Computed values

When LiCoAl2O5 (P2/m) is calculated with r²SCAN+U, the high-frequency dielectric constant ε∞ is 3.83, the lowest optical phonon frequency is -198 1/cm and the highest zone-centre phonon wavenumber with the longitudinal-optical (LO) correction is 1039 1/cm. We ran r2SCAN meta-GGA on BeB₂C₂ (Pmc2₁) and found that its high-frequency dielectric constant ε∞ is 7.58, its frequency of the lowest-lying optic mode at the zone centre is 143 1/cm and its highest zone-centre phonon wavenumber with the longitudinal-optical (LO) correction is 1349 1/cm. We ran r2SCAN meta-GGA on Na2WO4 (Fd-3m) and found that its high-frequency dielectric constant ε∞ is 2.73, its frequency of the lowest-lying optic mode at the zone centre is 95 1/cm and its highest zone-centre phonon wavenumber with the longitudinal-optical (LO) correction is 942 1/cm. We ran r2SCAN meta-GGA on Ag₂PbBr₄ (P4/mmm) and found that its high-frequency dielectric constant ε∞ is 5.59, its lowest optical phonon frequency is -8 1/cm and its highest zone-centre phonon wavenumber with the longitudinal-optical (LO) correction is 160 1/cm. We ran HSE06 hybrid DFT on antifluorite dicalcium silicide and found that its high-frequency dielectric constant ε∞ is 9.26, its frequency of the lowest-lying optic mode at the zone centre is 195 1/cm and its highest zone-centre phonon wavenumber with the longitudinal-optical (LO) correction is 290 1/cm. We ran GGA-PBEsol on scheelite-type lutetium vanadate (I4₁/a) and found that its high-frequency dielectric constant ε∞ is 5.34, its frequency of the lowest-lying optic mode at the zone centre is 111 1/cm, its highest zone-centre phonon wavenumber with the longitudinal-optical (LO) correction is 897 1/cm and its width of the negative-permittivity region between 770 and 1250 cm⁻¹ is 85 1/cm. When GaSi2P (R3m) is calculated with r2SCAN meta-GGA, the high-frequency dielectric constant ε∞ is 10.86, the frequency of the lowest-lying optic mode at the zone centre is 100 1/cm, the highest zone-centre phonon wavenumber with the longitudinal-optical (LO) correction is 512 1/cm and the 1/ε∞ − 1/ε_0 is 0.0071. When Cs2TeO3 (P321) is calculated with r2SCAN meta-GGA, the high-frequency dielectric constant ε∞ is 2.88.